formula, space group, method, remark, bulk over shear modulus, longitudinal sound speed [km/s], transverse sound speed [km/s], mean sound speed [km/s], Debye temperature [K], minimum lattice thermal conductivity [W/(m K)]
Mg2HfZr2, I4/mmm, r2SCAN meta-GGA, "metallic, and in good metals electrons carry most of the heat", 1.68, 4.53, 2.61, 2.90, 305, 0.68
CaLa3Sb4, Pm-3m, r²SCAN+rVV10, "metallic, and in good metals electrons carry most of the heat", 2.53, 3.75, 1.91, 2.14, 196, 0.40
C6H9Br2IN2, P-1, r²SCAN+rVV10, -, 2.58, 2.67, 1.35, 1.51, 193, 0.55
Ca2Pd3Si2, C2/m, r2SCAN meta-GGA, "metallic, and in good metals electrons carry most of the heat", 1.99, 4.67, 2.56, 2.86, 318, 0.76
beta-thorium chloride, -, r²SCAN+rVV10, -, 1.98, 3.84, 2.11, 2.35, 234, 0.50
orthorhombic Al9Mg2Sr3, Immm, r2SCAN meta-GGA, "metallic, and in good metals electrons carry most of the heat", 1.47, 5.85, 3.49, 3.87, 406, 0.89
triclinic C12H10O16Tb2, P-1, r²SCAN+rVV10, -, 2.09, 5.09, 2.75, 3.07, 426, 1.3
tetragonal CuNiHf4, P4/mmm, r2SCAN meta-GGA, "metallic, and in good metals electrons carry most of the heat", 2.22, 4.06, 2.15, 2.40, 272, 0.67
monoclinic Sn2AuLa8, C2/m, r2SCAN meta-GGA, "metallic, and in good metals electrons carry most of the heat", 2.89, 2.80, 1.36, 1.53, 142, 0.30
rhombohedral ZrBaAs2, R-3m, r²SCAN+rVV10, "metallic, and in good metals electrons carry most of the heat", 1.65, 4.64, 2.68, 2.98, 297, 0.62
rhombohedral BiLaCa2O6, R-3, r2SCAN meta-GGA, -, 1.99, 5.80, 3.18, 3.55, 425, 1.1
orthorhombic PtPdCo, Cmcm, r2SCAN meta-GGA, "metallic, and in good metals electrons carry most of the heat", 2.72, 4.69, 2.33, 2.62, 324, 0.90
hexagonal Fe6SrGe6, P6/mmm, r2SCAN meta-GGA, "metallic, and in good metals electrons carry most of the heat", 1.51, 5.34, 3.17, 3.51, 426, 1.1
monoclinic Pt3Ir3V2, Pm, r2SCAN meta-GGA, "metallic, and in good metals electrons carry most of the heat", 2.27, 5.09, 2.68, 3.00, 369, 0.99
hexagonal InPt2Sb, P-6m2, r2SCAN meta-GGA, "metallic, and in good metals electrons carry most of the heat", 3.06, 3.99, 1.90, 2.14, 233, 0.58
tetragonal CoMnV2, P4/mmm, r2SCAN meta-GGA, "metallic, and in good metals electrons carry most of the heat", 1.73, 6.64, 3.79, 4.21, 549, 1.5